Computed values

rev-vdW-DF2 on r2SCAN+rVV10 geometries predicts that one H2O molecule in InGaZnO₄ (amorphous) (remark: not checked against measurements; a learned potential made the glass; for the intact gas, which may also react with the glass; may be too low, as a cell with no path isn't counted; in some cells the gas reacts beyond the saddle) has a barrier to permeation (highest point of the easiest path through the glass, relative to the free gas, median from one cell) of 2.76 eV and a barrier to diffusion (highest point of the easiest path through the glass, relative to the lowest site, median from one cell) of 2.95 eV.
ωB97M-V//ωB97X-D3(BJ) predicts that gaseous WO2(OMe) (name: methoxodioxotungsten) has an energy change of the cation on relaxation from the neutral geometry of -0.56 eV and an E(anion//anion) − E(anion//neutral) of -0.20 eV.
r2SCAN+rVV10 + transition-state theory with a kT/h prefactor gives a regular Hf-O bond near the interface of amorphous HfO2 on amorphous InGaZn4O7 (1.7 Å into the amorphous HfO2 from interface 2, total charge 0, reaction: Hf-O + H2 → Hf-H + H-O) (remark: one path at one site in one model; not checked against measurements) a decadic logarithm of the forward rate constant in 1/s, corrected for zero-point energy, at 125 °C of 9.7, a decadic logarithm of the forward rate constant in 1/s, corrected for zero-point energy, at 400 °C of 11.3, a log10 of the backward rate constant in s⁻¹, including ZPE correction, at 125 °C of 7.1 and a log10 of the backward rate constant in s⁻¹, including ZPE correction, at 400 °C of 9.7.
DD-PBE0 on HSE06 geometries predicts that a pair made of a vacancy on the Si sublattice and a H interstitial in 4H-silicon carbide (4H polytype, charge -1, spin 1, on the hexagonal site of Si, about C3v symmetry, nucleus: Si with 4 C at 1.88 to 1.89 Å, 4.65 Å from the atom with the most spin, mean of 3 alike) (remark: the isotropic part lacks core polarization) has an isotropic HFCC of ²⁹Si of -1.44 MHz and a ²⁹Si anisotropic HFCC A_aniso (A∥ = A_iso + 2A_aniso) of -0.31 MHz.
r2SCAN+rVV10 gives the reaction Hf* + 4 Cl* + 2 PEt3(g) → Hf vacancy + HfCl4(PEt3)2(g) at a top Hf atom (originally bonded to 4 O and 3 Cl) on Cl-terminated m-HfO₂(1̄11) (9.2 Cl nm⁻²) (A = 1.31 nm² per surface cell) (remark: not checked against measurements; includes the strain of a crowded layer; may include a rearrangement of the surface) an overall energy of reaction per atom etched of -0.63 eV.
DFT-LDA predicts that polar orthorhombic (Pca21) HfO₂ with Sr on 3.12% of the cation sites and compensating vacancies on 1.56% of the O sites ((001) layer strained biaxially by +3%, random alloy modelled by a single Hf₃₁SrO₆₃ SQS, no domain walls, long axis as 1 and polarization direction as 3, fluorite taken as the nonpolar reference) (remark: not checked against measurements) has a piezoelectric tensor component e33 of -2.41 C/m2, a piezoelectric tensor component e31 of -3.26 C/m2, a piezoelectric tensor component e32 of -2.14 C/m2, a piezoelectric tensor component e15 of -0.68 C/m2 and a piezoelectric tensor component e24 of 0.34 C/m2.
r2SCAN meta-GGA gives an O vacancy with added 2 F near the interface of SiO2 on Si(001) (model 2) (0.2 Å into the amorphous SiO2 from interface 1) (remark: one site in one model; not checked against measurements) a −ΔE for the capture of 2 free F atoms, with q = 0 before and after capture of 10.62 eV, a binding energy (positive if bound) relative to 2 free F atoms (Fermi level at the VBM of Si) of 10.62 eV, a binding energy (positive if bound) relative to 2 free F atoms (Fermi level at mid-gap of Si) of 10.62 eV and a binding energy (positive if bound) relative to 2 free F atoms (Fermi level at the CBM of Si) of 10.62 eV.
r2SCAN on r2SCAN+rVV10 geometries predicts that In in place of Al at the 180° domain wall on (10-10) in wurtzite AlN (the zigzag inversion boundary IDB*, charge 0, one defect per 93 Å² of wall) (remark: not checked against measurements) has a defect–wall interaction energy, with attraction counted as positive of 0.008 eV and a magnitude of ΔE between the domains on either side of the wall of 0.000 eV.
r2SCAN+rVV10 predicts that the reaction H* + H* → H2(g) (recombinative desorption) at two neighbouring rebonded atoms at a step's foot (Ge-H and Ge-H) on otherwise clean Si(001)-2×1 with rebonded SB steps (4.73 nm² cell) (remark: not checked against measurements; a structure isn't fully relaxed; the steps were kept buckled, though a level form with spins is lower in some methods) has a reaction energy ΔEr to the isolated products of 1.46 eV, a reaction energy to the adsorbed products, before desorption of 1.38 eV and a desorption energy of the volatile product of 0.07 eV.
RPBE predicts that an isolated Mo adatom on Ru(0001) with 25% Cu in the top layer (remark: the same calculation in r2SCAN+rVV10 missed its lab check on metal adatoms; the added element's arrangement is assumed) has an energy of adsorption from the free atom (negative for stable adsorption) of -4.946 eV.
r2SCAN+rVV10 predicts that the reaction Ru(C5H5)* + H2 → RuH* + CpH on methylated amorphous SiO2 (a model of SiOCH), with 2.8 Si-CH3 and 1.4 OH per nm², carrying the product of O-H* + RuCp2 → O-Ru(C5H5)* + CpH (slab cell with a surface area of 1.45 nm²) (remark: its electronic state is in doubt; one patch of a glass that a learned potential made; the slab may have a lower form) has a net Bader charge of the reacting Ru atom at the TS of 0.84 e.
rev-vdW-DF2 predicts that solid Hf(C4H9Se)2(C5H5)2 (C4H9Se has SMILES CC(C)(C)[Se-]) (molecular crystal, space group P41212, 4 formula units per primitive cell, hypothetical packing copied from the Zr analogue) (remark: this method missed its lab check on differences between like compounds) has a zero-point energy difference (gas − solid) of -4.4 kJ mol⁻¹.
HSE06 ΔSCF on r2SCAN geometries gives C on N's site in Si2N2O (Cmc21) (charge -1, atom: N with 3 Si at 1.70 to 1.75 Å, 2.8 Å from the defect) (remark: such values missed their lab check) a N 1s core-level shift (CLS) referenced to the ideal bulk crystal of -0.95 eV.
B2GP-PLYP-D3(BJ)//ωB97X-D3(BJ) gives the gas-phase ion-pair formation e⁻ + AsOCl → AsO⁺ + Cl⁻ + e⁻ (remark: not checked against measurements) a 0 K thermochemical limit for the reaction of 8.12 eV.
HSE06 on r2SCAN geometries predicts that an In atom (bonded to 6 O; 3.86 Å from the defect) at interstitial H (charge -1; as H on metal; nearest metals In at 1.9 Å, In at 1.9 Å, In at 2.8 Å, In at 3.0 Å and In at 3.3 Å) in amorphous In-Ga oxide (In:Ga = 2:1) (remark: such values missed their lab check, which had only other elements; a learned potential made the glass; usually not the lowest form at this charge; includes a lasting rearrangement of the glass) has a nuclear quadrupole interaction constant C_Q(¹¹⁵In) of -190 MHz.
scalar-relativistic LDA gives an isolated neutral O–P atom pair (lowest-lying state found, unrestricted orbitals) (remark: unlike r2SCAN's) a N↑ − N↓ at 0.125 Å separation of 1.